First-principles data

Within optPBE-vdW, Bi on the Ca site (Bi_Ca) in LiCaAlN2 in No. 14 (1 in 8) is found to have a net spin magnetization integrated over the cell of 0.997 μ_B and a largest atomic spin magnetic moment of 0.214 μ_B. Within GGA-PBEsol, Ni2HfGe2 in No. 129 (remark: without LO-TO splitting) is found to have a highest Γ-point phonon frequency of 337 1/cm.